Relaxed structures from a DFT study of Al on B's site next to a vacancy of N in BN (P63/mmc); at the measured lattice

They can include metastable forms, forms that only their symmetry keeps from distorting, and reference structures, such as a clean host or a free molecule. Many lattices were held, and may come from another functional. Learned potentials proposed many of the starting structures, and made any amorphous part.

A supercell with the defect (1 Al, 83 B and 83 N atoms, net moment 1 μB), relaxed in HSE06:
167
Lattice="-8.764 6.5056 -6.661 -8.764 6.5056 6.661 8.764 6.5056 -6.661" pbc="T T T"
N 0.017 11.607 -11.651
B -1.233 12.338 -11.654
N -1.227 13.777 -11.659
B -1.252 9.401 -8.364
B -6.26 9.398 -8.336
B -3.756 9.399 -8.345
B 1.251 9.398 -8.343
B 3.755 9.398 -8.328
N -5.008 10.121 -8.339
N -2.505 10.121 -8.346
N 0 10.121 -8.343
N 2.504 10.121 -8.331
B -5.008 11.567 -8.33
B -2.504 11.567 -8.336
B 0 11.567 -8.338
N -6.26 12.289 -8.323
N -3.756 12.29 -8.329
N -1.252 12.289 -8.333
B -6.261 13.735 -8.315
B -3.756 13.735 -8.322
B -1.252 13.735 -8.328
N -5.008 14.458 -8.319
N -2.504 14.458 -8.321
B -5.009 15.903 -8.313
N -6.261 16.626 -8.315
N -8.684 13.667 -5.06
N -6.242 5.073 -4.995
N -3.735 5.082 -4.993
N -1.233 5.096 -4.992
N 1.263 5.11 -4.993
N 3.755 5.132 -4.989
N 6.255 5.156 -4.998
B -7.49 5.803 -4.997
B -4.989 5.795 -4.996
B -2.485 5.811 -4.994
B 0.014 5.827 -4.992
B 2.508 5.845 -4.99
B 5.007 5.858 -4.995
N -7.478 7.246 -5.004
N -4.975 7.241 -5.001
N -2.476 7.257 -4.996
N 0.022 7.273 -4.992
N 2.519 7.288 -4.991
N 5.018 7.293 -4.992
B -8.727 7.967 -5.004
B -6.223 7.96 -5.004
B -3.727 7.972 -4.999
B -1.228 7.989 -4.995
B 1.271 8.005 -4.99
B 3.771 8.011 -4.989
B 6.282 7.989 -4.989
N -8.718 9.402 -5.007
N -6.21 9.4 -5.004
N -3.717 9.418 -5.002
N -1.219 9.434 -4.997
N 1.282 9.45 -4.989
N 3.783 9.454 -4.981
B -9.97 10.111 -4.987
B -7.457 10.112 -5.002
B -4.965 10.136 -5.004
B -2.47 10.15 -5
B 0.03 10.164 -4.996
B 2.534 10.176 -4.983
N -7.438 11.543 -5
N -4.959 11.581 -5.005
N -2.465 11.595 -5
N 0.037 11.61 -5.002
B -8.674 12.261 -4.998
B -6.208 12.3 -5.006
B -3.716 12.314 -5.001
B -1.218 12.325 -4.999
N -6.219 13.746 -5.007
N -3.723 13.759 -4.996
N -1.223 13.77 -4.996
Al -10.374 14.267 -4.994
B -7.494 14.45 -5.023
B -4.98 14.476 -4.998
B -2.478 14.487 -4.994
N -7.515 15.912 -4.996
N -4.993 15.922 -4.996
B -6.259 16.633 -4.995
B -8.775 16.659 -4.97
N -9.956 11.546 -4.948
N -10.055 16.028 -4.931
B -11.193 12.246 -4.775
B -2.504 2.893 -1.659
B 0 2.892 -1.664
N -3.756 3.616 -1.658
N -1.252 3.615 -1.656
N 1.252 3.615 -1.669
B -6.261 5.061 -1.673
B -3.757 5.061 -1.661
B 1.253 5.061 -1.659
N -7.512 5.784 -1.673
N -5.008 5.784 -1.67
B -7.513 7.229 -1.676
B -5.01 7.229 -1.683
N -8.764 7.952 -1.669
N -6.261 7.952 -1.682
N -3.758 7.954 -1.685
B -11.268 9.397 -1.653
B -8.764 9.398 -1.667
B -6.26 9.398 -1.681
B -3.757 9.4 -1.677
N -10.016 10.12 -1.656
N -7.512 10.121 -1.673
N -5.008 10.122 -1.68
N -2.505 10.122 -1.661
B -15.025 11.566 -1.658
B -12.521 11.565 -1.65
B -10.015 11.565 -1.658
B -7.511 11.567 -1.675
B -5.008 11.568 -1.675
B -2.504 11.568 -1.663
B 0 11.567 -1.657
N -13.772 12.289 -1.662
N -8.764 12.289 -1.674
N -6.26 12.29 -1.674
N -3.756 12.29 -1.669
N -1.252 12.29 -1.661
B -13.773 13.735 -1.673
B -11.27 13.732 -1.685
B -8.762 13.734 -1.696
B -6.26 13.736 -1.676
B -3.756 13.736 -1.666
B -1.252 13.735 -1.663
N -15.024 14.457 -1.676
N -12.52 14.457 -1.686
N -10.017 14.457 -1.724
N -7.512 14.458 -1.681
N -5.008 14.458 -1.667
N -2.504 14.458 -1.661
B -1.252 5.061 -1.65
N -2.505 5.784 -1.649
N 0 5.783 -1.648
B -2.508 7.23 -1.649
B 0.002 7.229 -1.628
N -1.254 7.952 -1.607
N 1.251 7.952 -1.647
B -1.253 9.401 -1.636
B 1.251 9.398 -1.646
N -12.52 10.12 -1.65
N -0.001 10.121 -1.648
N -11.268 12.287 -1.649
B -3.783 8.074 1.441
N -4.974 7.29 1.559
B -6.241 8.006 1.621
N -6.253 9.452 1.64
N -3.77 9.493 1.614
N -2.476 2.923 1.688
B -3.723 3.654 1.709
N -6.216 5.119 1.666
B -7.477 5.831 1.655
B -4.961 5.841 1.665
N -7.485 7.276 1.652
B -8.741 7.993 1.662
N -11.249 9.427 1.669
N -8.748 9.438 1.663
B -12.506 10.142 1.667
B -10.002 10.156 1.668
B -7.505 10.17 1.659
B -5.021 10.199 1.653
B -2.505 10.235 1.665
N -3.708 5.109 1.77
N -7.512 5.784 4.997
B -7.512 7.229 4.992
N -8.764 7.952 4.994
